Computed values

| Compound | Case | Theory | Remark | Net p spin on the atom (in its PAW sphere) [electrons] |
|---|---|---|---|---|
| theta-Al2O3 | Si at the Al position, charge 0, spin 1/2, on the Al site with 4 O at a mean 1.77 Å, about C1 symmetry, nucleus: O with 1 Si at 1.75 Å and 3 Al at 1.99 to 2.07 Å, 1.75 Å from the atom with the most spin | hybrid DFT (HSE06) | this charge is never the stable one | 0.042 |